Calculated properties

product complex of the gas-phase protolysis Ir(CH2CHCHCH2)Cp + N2H4 → Ir(CH2CHCHCH2)(NH2NH) + CpH, in the singlet electronic state; PW6B95-D3(BJ)//ωB97X-D3(BJ) (remark: not checked against measurements); ΔH_298 with respect to the isolated reactants 86.9 kJ mol⁻¹
fluorinated (1̄11) facet of m-HfO₂ carrying 18.3 F per square nanometre, reaction Hf* + 4 F* + 4 Zn(C2H5)2(g) → Hf vacancy + Hf(C2H5)4(g) + 4 ZnF(C2H5)(g) at a top Hf atom (originally bonded to 6 F; already out on the surface, 6.3 Å from its lattice site), with surface reconstruction, 1.31 nm² surface cell; rev-vdW-DF2//r2SCAN+rVV10 (remark: r2SCAN+rVV10 missed its lab check on which materials etch; the surface has many rebuilt forms, and lower ones may exist; the surface is metastable, as it has a lower form); overall reaction energy per atom removed 6.84 eV
H₂O adsorbed on Mo(321) already carrying 6.3 I adatoms per square nanometre, supercell area of 1.11 nm²; rev-vdW-DF2 (remark: this method missed its lab check on clean surfaces); adsorption energy, with more negative values meaning stronger binding -0.61 eV; adsorption energy difference from the bare surface (positive if weaker) 0.25 eV
an extra Mn atom in amorphous Si3N4, mean over cells' lowest sites; HSE06 on r2SCAN geometries (remark: not checked against measurements; a learned potential made the glass; the guest binds to a flaw of the glass in some cells; this method may prefer other sites); (+2/0) transition level above the valence band 2.07 eV
second transition state in the aqueous cleavage of the Si-O bond of SiF3-OZr(OH)3 (a cluster model of a silicate of Zr) by OH⁻, 3 further explicit waters, etchant at 1 mol/L, associative path; at this point: 2 H transfers; B3LYP-D4/C-PCM; d(Si–O) for the bond to the leaving group 1.651 angstrom; imaginary frequency (absolute value) 1002 cm⁻¹
GaP(110), otherwise clean, reaction CH3* → CH2* + H* (decomposition of an adsorbed fragment; the group's H moves to a surface P atom that is three or more bonds from its site, and its C atom bonds to a surface Ga atom that is two bonds from its site) at two bonded surface atoms (Ga-CH3 and P-H), cell area 1.25 nm²; RPBE//r2SCAN+rVV10 (remark: not checked against measurements); ΔE 2.12 eV; reaction energy (to the product, at the best site found) 1.34 eV
gaseous ZrCl4(PH3), name: tetrachloro(phosphine)zirconium; CCSD(T)//ωB97X-D3(BJ) (remark: not checked against measurements); vertical ionization energy 10.61 eV; adiabatic ionization energy 9.78 eV; EA (vertical) 0.98 eV; adiabatic electron affinity (AEA) 1.47 eV; vertical electron detachment energy of the anion 1.88 eV
zinc-blende InP (space group F-43m), Be on In's site next to O on P's site, in its lowest form at each charge; HSE06; relaxation volume (charge state +2, electron reservoir at the VBM) 16.6 Å3; ΔV_rel (q = +2, EF = EC) 45.0 Å3; lower bound over defect orientations of the formation energy change per unit tensile biaxial strain in the (001) plane, charge +2, Fermi level at VBM -94 meV/%; upper bound over defect orientations of the formation energy change per unit tensile biaxial strain in the (001) plane, charge +2, Fermi level at VBM -12 meV/%; rate of change of the formation energy with uniaxial-stress tensile strain along [110], q = +2, Fermi energy at the valence band edge, lowest value over orientations -60 meV/%; upper limit over orientations of the formation energy vs. tensile strain slope, uniaxial stress along [110], charge +2, Fermi energy at the valence band edge 10 meV/%